At the DFT (PBEsol) level, HgCdBe2Te4 (space group I-4) shows an elastic constant C13 of 38.99 GPa, an elastic constant C33 of 66.82 GPa, an elastic constant C44 of 31.08 GPa, a polycrystalline Poisson's ratio ν (Hill average) of 0.292, a speed of sound (longitudinal, polycrystalline) of 3.591 km s⁻¹ and a transverse acoustic velocity vT in polycrystalline form of 1.946 km s⁻¹.
At the DFT (PBEsol) level, InMgTlCl6 (space group P312) shows an elastic constant C13 of 14.79 GPa, an elastic constant C33 of 19.99 GPa, an elastic constant C44 of 8.55 GPa, a polycrystalline Poisson's ratio ν (Hill average) of 0.323, a speed of sound (longitudinal, polycrystalline) of 2.977 km s⁻¹ and a transverse acoustic velocity vT in polycrystalline form of 1.522 km s⁻¹.
According to DFT (PBEsol), CuPdTi (space group I4mm) has an elastic constant C13 of 125.5 GPa, an elastic constant C33 of 312.9 GPa, an elastic constant C44 of 82.00 GPa, a ħω_p (directional average) of 3.600 eV, an intraband plasma frequency ωp (E ∥ ab) of 3.803 eV and a bare c-axis plasma frequency ωp,c of 3.157 eV.
At the DFT (PBEsol) level, IrNaSe2 (space group R3m) shows an elastic constant C13 of 37.83 GPa, an elastic constant C33 of 70.25 GPa, an elastic constant C44 of 9.81 GPa, a polycrystalline Poisson's ratio ν (Hill average) of 0.341, a speed of sound (longitudinal, polycrystalline) of 3.503 km s⁻¹ and a transverse acoustic velocity vT in polycrystalline form of 1.723 km s⁻¹.
At the DFT (PBEsol) level, Ir3CoW2 (space group R-3m) (remark: not the ground state) shows an elastic constant C13 of 203.3 GPa, an elastic constant C33 of 607.6 GPa, an elastic constant C44 of 128.3 GPa, a largest atomic spin magnetic moment of 0.899 μB, a polycrystalline Poisson's ratio ν (Hill average) of 0.297 and a speed of sound (longitudinal, polycrystalline) of 5.297 km s⁻¹.
At the DFT (PBEsol) level, CdMg2P2 (space group P3m1) shows an elastic constant C13 of 35.27 GPa, an elastic constant C33 of 107.8 GPa, an elastic constant C44 of 28.31 GPa, a polycrystalline Poisson's ratio ν (Hill average) of 0.313, a speed of sound (longitudinal, polycrystalline) of 5.218 km s⁻¹ and a transverse acoustic velocity vT in polycrystalline form of 2.724 km s⁻¹.
At the DFT (PBEsol) level, SrCa2Cu (space group P4mm) shows an elastic constant C13 of 15.24 GPa, an elastic constant C33 of 34.16 GPa, an elastic constant C44 of 14.18 GPa, a ħω_p (directional average) of 3.490 eV, an intraband plasma frequency ωp (E ∥ ab) of 3.337 eV and a bare c-axis plasma frequency ωp,c of 3.779 eV.
According to DFT (PBEsol), ScRhZn2 (space group I4/mmm) has an elastic constant C13 of 110.0 GPa, an elastic constant C33 of 159.9 GPa, an elastic constant C44 of 85.92 GPa, a ħω_p (directional average) of 5.279 eV, an intraband plasma frequency ωp (E ∥ ab) of 5.670 eV and a bare c-axis plasma frequency ωp,c of 4.395 eV.
According to r2SCAN meta-GGA, MgCa2Te3 (space group P-3m1) has an elastic constant C13 of 27.35 GPa, an elastic constant C33 of 76.46 GPa, an elastic constant C44 of 29.64 GPa, a polycrystalline Poisson's ratio ν (Hill average) of 0.246, a speed of sound (longitudinal, polycrystalline) of 4.204 km s⁻¹ and a transverse acoustic velocity vT in polycrystalline form of 2.438 km s⁻¹.
According to DFT (PBEsol), SrLi2S2 (space group P-3m1) has an elastic constant C13 of 28.52 GPa, an elastic constant C33 of 93.59 GPa, an elastic constant C44 of 36.25 GPa, a polycrystalline Poisson's ratio ν (Hill average) of 0.217, a speed of sound (longitudinal, polycrystalline) of 5.737 km s⁻¹ and a transverse acoustic velocity vT in polycrystalline form of 3.449 km s⁻¹.
At the DFT (PBEsol) level, InAl4P5 (space group I-4) shows an elastic constant C13 of 63.62 GPa, an elastic constant C33 of 121.3 GPa, an elastic constant C44 of 55.86 GPa, a polycrystalline Poisson's ratio ν (Hill average) of 0.280, an estimated Vickers hardness (empirical correlation) of 6.455 GPa and a speed of sound (longitudinal, polycrystalline) of 6.892 km s⁻¹.
At the DFT (PBEsol) level, Mn5Si (space group R32) shows an elastic constant C13 of 172.1 GPa, an elastic constant C33 of 476.5 GPa, an elastic constant C44 of 12.84 GPa, a largest atomic spin magnetic moment of 0.297 μB and a polycrystalline Poisson's ratio ν (Hill average) of 0.435.
According to r2SCAN meta-GGA, LaKPo2 (space group P6_3/mmc) has an elastic constant C13 of 14.35 GPa, an elastic constant C33 of 37.22 GPa, an elastic constant C44 of 13.36 GPa, a polycrystalline Poisson's ratio ν (Hill average) of 0.260, a speed of sound (longitudinal, polycrystalline) of 2.667 km s⁻¹ and a transverse acoustic velocity vT in polycrystalline form of 1.518 km s⁻¹.
At the DFT (PBEsol) level, Ca2MgS3 (space group P-3m1) shows an elastic constant C13 of 40.91 GPa, an elastic constant C33 of 118.5 GPa, an elastic constant C44 of 47.71 GPa, a polycrystalline Poisson's ratio ν (Hill average) of 0.236, a speed of sound (longitudinal, polycrystalline) of 6.760 km s⁻¹ and a transverse acoustic velocity vT in polycrystalline form of 3.973 km s⁻¹.
According to r2SCAN meta-GGA, GaAl6P4As3 (space group R3m) has an elastic constant C13 of 40.94 GPa, an elastic constant C33 of 168.9 GPa, an elastic constant C44 of 43.31 GPa, a polycrystalline Poisson's ratio ν (Hill average) of 0.253, an estimated Vickers hardness (empirical correlation) of 7.436 GPa and a speed of sound (longitudinal, polycrystalline) of 6.822 km s⁻¹.
According to DFT (PBEsol), CoNiIr4 (space group P4/mmm) has an elastic constant C13 of 229.2 GPa, an elastic constant C33 of 453.2 GPa, an elastic constant C44 of 229.0 GPa, a largest atomic spin magnetic moment of 1.202 μB, a polycrystalline Poisson's ratio ν (Hill average) of 0.255 and a speed of sound (longitudinal, polycrystalline) of 5.505 km s⁻¹.
According to DFT (PBEsol), Sn3Ti2C5 (space group P3m1) has an elastic constant C13 of 88.41 GPa, an elastic constant C33 of 204.7 GPa, an elastic constant C44 of 75.56 GPa, a polycrystalline Poisson's ratio ν (Hill average) of 0.288, a speed of sound (longitudinal, polycrystalline) of 6.414 km s⁻¹ and a transverse acoustic velocity vT in polycrystalline form of 3.498 km s⁻¹.
At the r2SCAN meta-GGA level, CuMgP (space group P4/nmm) shows an elastic constant C13 of 80.16 GPa, an elastic constant C33 of 175.0 GPa, an elastic constant C44 of 66.28 GPa, a polycrystalline Poisson's ratio ν (Hill average) of 0.295, a speed of sound (longitudinal, polycrystalline) of 6.224 km s⁻¹ and a transverse acoustic velocity vT in polycrystalline form of 3.359 km s⁻¹.
At the DFT (PBEsol) level, HfZnAg2Te4 (space group I-42m) shows an elastic constant C13 of 42.34 GPa, an elastic constant C33 of 55.98 GPa, an elastic constant C44 of 9.90 GPa, a polycrystalline Poisson's ratio ν (Hill average) of 0.414, a speed of sound (longitudinal, polycrystalline) of 3.047 km s⁻¹ and a transverse acoustic velocity vT in polycrystalline form of 1.168 km s⁻¹.
At the DFT (PBEsol) level, Zr2InSn (space group P4/mmm) shows an elastic constant C13 of 81.80 GPa, an elastic constant C33 of 156.5 GPa, an elastic constant C44 of 66.45 GPa, a ħω_p (directional average) of 4.916 eV, an intraband plasma frequency ωp (E ∥ ab) of 5.402 eV and a ρ × λ (directional average) of 12.66 10⁻¹⁶ Ω m².
At the DFT (PBEsol) level, CdAgCu (space group I4mm) shows an elastic constant C13 of 108.2 GPa, an elastic constant C33 of 122.3 GPa, an elastic constant C44 of 65.09 GPa, a ħω_p (directional average) of 8.912 eV, an intraband plasma frequency ωp (E ∥ ab) of 9.149 eV and a bare c-axis plasma frequency ωp,c of 8.416 eV.
According to DFT (PBEsol), Mg2HgZnS4 (space group P3m1) has an elastic constant C13 of 44.55 GPa, an elastic constant C33 of 104.0 GPa, an elastic constant C44 of 16.58 GPa, a polycrystalline Poisson's ratio ν (Hill average) of 0.358, a speed of sound (longitudinal, polycrystalline) of 4.620 km s⁻¹ and a transverse acoustic velocity vT in polycrystalline form of 2.173 km s⁻¹.
According to DFT (PBEsol), Al2SiSe (space group I-42d) has an elastic constant C13 of 47.81 GPa, an elastic constant C33 of 95.05 GPa, an elastic constant C44 of 39.61 GPa, a polycrystalline Poisson's ratio ν (Hill average) of 0.288, a speed of sound (longitudinal, polycrystalline) of 6.043 km s⁻¹ and a transverse acoustic velocity vT in polycrystalline form of 3.299 km s⁻¹.
At the PBEsol+D3(BJ) level, Bi3Mg4Cs (space group P4/mmm) shows an elastic constant C13 of 16.24 GPa, an elastic constant C33 of 38.26 GPa, an elastic constant C44 of 16.52 GPa, a polycrystalline Poisson's ratio ν (Hill average) of 0.235, a speed of sound (longitudinal, polycrystalline) of 2.970 km s⁻¹ and a transverse acoustic velocity vT in polycrystalline form of 1.749 km s⁻¹.
At the DFT (PBEsol) level, PdCoMn4Nb6 (space group I4/mmm) shows an elastic constant C13 of 184.0 GPa, an elastic constant C33 of 300.9 GPa, an elastic constant C44 of 68.70 GPa, a largest atomic spin magnetic moment of 1.096 μB, a polycrystalline Poisson's ratio ν (Hill average) of 0.358 and a speed of sound (longitudinal, polycrystalline) of 5.883 km s⁻¹.
According to HSE06 hybrid DFT, Na3AuC4N4 (space group R3c) has an elastic constant C13 of 13.21 GPa, an elastic constant C33 of 32.45 GPa, an elastic constant C44 of 3.15 GPa, a polycrystalline Poisson's ratio ν (Hill average) of 0.385, a speed of sound (longitudinal, polycrystalline) of 2.972 km s⁻¹ and a transverse acoustic velocity vT in polycrystalline form of 1.286 km s⁻¹.
According to DFT (PBEsol), GaCsSbH (space group P3m1) has an elastic constant C13 of 14.08 GPa, an elastic constant C33 of 33.42 GPa, an elastic constant C44 of 16.31 GPa, a polycrystalline Poisson's ratio ν (Hill average) of 0.245, a speed of sound (longitudinal, polycrystalline) of 3.177 km s⁻¹ and a transverse acoustic velocity vT in polycrystalline form of 1.847 km s⁻¹.
At the BEEF-vdW level, GaKSi (space group P6_3/mmc) shows an elastic constant C13 of 4.97 GPa, an elastic constant C33 of 42.54 GPa, an elastic constant C44 of 12.72 GPa, a polycrystalline Poisson's ratio ν (Hill average) of 0.197, a speed of sound (longitudinal, polycrystalline) of 4.883 km s⁻¹ and a transverse acoustic velocity vT in polycrystalline form of 3.001 km s⁻¹.
According to DFT (PBEsol), CuGaSiSe4 (space group I-4) has an elastic constant C13 of 37.49 GPa, an elastic constant C33 of 67.07 GPa, an elastic constant C44 of 38.67 GPa, a polycrystalline Poisson's ratio ν (Hill average) of 0.254, a speed of sound (longitudinal, polycrystalline) of 3.962 km s⁻¹ and a transverse acoustic velocity vT in polycrystalline form of 2.275 km s⁻¹.
At the DFT (PBEsol) level, InSiCN (space group P3m1) shows an elastic constant C13 of 80.29 GPa, an elastic constant C33 of 421.9 GPa, an elastic constant C44 of 72.61 GPa, a polycrystalline Poisson's ratio ν (Hill average) of 0.259, an estimated Vickers hardness (empirical correlation) of 14.91 GPa and a speed of sound (longitudinal, polycrystalline) of 7.369 km s⁻¹.
At the DFT (PBEsol) level, ZrNbC2 (space group R3m) shows an elastic constant C13 of 143.4 GPa, an elastic constant C33 of 571.0 GPa, an elastic constant C44 of 58.48 GPa, a polycrystalline Poisson's ratio ν (Hill average) of 0.316, a speed of sound (longitudinal, polycrystalline) of 7.511 km s⁻¹ and a transverse acoustic velocity vT in polycrystalline form of 3.895 km s⁻¹.
At the DFT (PBEsol) level, Ca3AsFBr2 (space group P4/mmm) shows an elastic constant C13 of 10.71 GPa, an elastic constant C33 of 87.72 GPa, an elastic constant C44 of 18.11 GPa, a polycrystalline Poisson's ratio ν (Hill average) of 0.231, a speed of sound (longitudinal, polycrystalline) of 4.733 km s⁻¹ and a transverse acoustic velocity vT in polycrystalline form of 2.800 km s⁻¹.